Within GFN1-xTB (tight binding), MoTi5N6 (space group P4/mmm) (remark: without LO-TO splitting) is found to have a highest Γ-point phonon frequency of 398 cm-1.